{"formula": "Mo4O11 (1 0 1)", "sg": "P2_1/c, monoclinic", "xc": "DFT-r2SCAN", "surface energy γ [J m-2]": 0.81}
{"formula": "TiBi17Y6O36 (1 0 1)", "sg": "P1, triclinic", "xc": "DFT-r2SCAN", "surface energy γ [J m-2]": 0.58}
{"formula": "Li12K3CsSi4O16 (1 0 1)", "sg": "I4/m, tetragonal", "xc": "DFT-r2SCAN", "remark": "may be polar", "surface energy γ [J m-2]": 0.69}
{"formula": "HfPd23Sr8O32 (0 0 1)", "sg": "I-4m2, tetragonal", "xc": "DFT-r2SCAN", "surface energy γ [J m-2]": 1.81}
{"formula": "chalcopyrite AgInSe2", "sg": "I-42d", "case": "(110) surface", "xc": "DFT-r2SCAN", "surface energy γ [J m-2]": 0.35}
{"formula": "Mn2MoB4 (1 1 2)", "sg": "Immm, orthorhombic", "xc": "DFT-r2SCAN", "surface energy γ [J m-2]": 1.98}
{"formula": "CuKTe (10-10)", "sg": "P6_3/mmc, hexagonal", "xc": "DFT-r2SCAN", "surface energy γ [J m-2]": 0.39}
{"formula": "InTi4N (1 5 0)", "sg": "Cmcm, orthorhombic", "xc": "DFT-r2SCAN", "surface energy γ [J m-2]": 1.93}
{"formula": "BiSnZnAs (11-23)", "sg": "R3m, rhombohedral", "xc": "RPBE", "surface energy γ [J m-2]": 0.21}
{"formula": "FeMnSi2 (1 1 0)", "sg": "P2_1, monoclinic", "xc": "DFT-r2SCAN", "surface energy γ [J m-2]": 1.84}
{"formula": "Zr6Pd7Al16", "sg": "Fm-3m", "case": "(331) surface", "xc": "DFT-r2SCAN", "surface energy γ [J m-2]": 1.81}
{"formula": "Ca2Sb2O7", "sg": "Fd-3m", "case": "(331) surface", "xc": "r²SCAN+rVV10", "remark": "may be polar", "surface energy γ [J m-2]": 1.88}
{"formula": "ZnTl2SiTe4 (1 1 0)", "sg": "I-42m, tetragonal", "xc": "r²SCAN+rVV10", "surface energy γ [J m-2]": 0.30}
{"formula": "Ti7WAl24", "sg": "P4/mmm", "case": "(212) surface", "xc": "DFT-r2SCAN", "surface energy γ [J m-2]": 1.91}
{"formula": "PdRuZr4 (1 0 3)", "sg": "P4/mmm, tetragonal", "xc": "DFT-r2SCAN", "surface energy γ [J m-2]": 1.72}
{"formula": "Pt5Ca (11-20)", "sg": "P6/mmm, hexagonal", "xc": "DFT-r2SCAN", "surface energy γ [J m-2]": 1.69}
{"formula": "CrTa2B2 (3 0 1)", "sg": "P4/mbm, tetragonal", "case": "spin polarisation off", "xc": "DFT-r2SCAN", "surface energy γ [J m-2]": 3.89}
{"formula": "RhTe7Se32 (1 0 -1)", "sg": "P1, triclinic", "xc": "r²SCAN+rVV10", "remark": "perhaps lowered by a distortion", "surface energy γ [J m-2]": 0.22}
{"formula": "In", "sg": "Fm-3m", "case": "(100) surface", "experiment": "In (I4/mmm): mean surface energy = 0.674 J/m² (high temperature, near melting point)", "xc": "r²SCAN+rVV10", "surface energy γ [J m-2]": 0.54}
{"formula": "Pb4SeS3 (01-15)", "sg": "R-3m, rhombohedral", "xc": "DFT-r2SCAN", "remark": "perhaps lowered by a distortion", "surface energy γ [J m-2]": 0.27}
{"formula": "defect chalcopyrite cadmium indium selenide (1 0 1)", "xc": "r²SCAN+rVV10", "remark": "may be polar", "surface energy γ [J m-2]": 0.57}
{"formula": "Ti2Ge", "sg": "P-62m", "case": "(11-21) surface", "xc": "DFT-r2SCAN", "surface energy γ [J m-2]": 1.96}
{"formula": "SnGe2Si (0 0 1)", "sg": "I-42d, tetragonal", "xc": "DFT-PBEsol", "surface energy γ [J m-2]": 0.92}
{"formula": "Mo3Ni2N", "sg": "P4132", "case": "(321) surface, no spin", "xc": "DFT-r2SCAN", "surface energy γ [J m-2]": 2.93}